Calculated properties

With DFT (PBEsol), we obtain for Ag₅Cu₃ (I4mm, no. 107) a single-crystal elastic constant C33 of 147.4 GPa, a single-crystal elastic constant C44 of 62.00 GPa, a Hill-averaged Poisson ratio of 0.371, a longitudinal sound speed in the polycrystalline material of 4.207 km s⁻¹, a polycrystalline transverse sound velocity of 1.903 km s⁻¹ and a Debye temperature derived from elastic moduli of 260.7 K.
With HSE06 hybrid DFT, we obtain for Mo₂Ta₂W₃ (R3̄m, no. 166) a single-crystal elastic constant C33 of 386.1 GPa, a single-crystal elastic constant C44 of 148.3 GPa, a Hill-averaged Poisson ratio of 0.307, a longitudinal sound speed in the polycrystalline material of 5.286 km s⁻¹, a polycrystalline transverse sound velocity of 2.792 km s⁻¹ and a Debye temperature derived from elastic moduli of 367.3 K.